We ran r2SCAN on the (112) surface of AgMg2AlS4 (I-42m) and found that its γ<sub>surf</sub> is 0.76 J/m^2.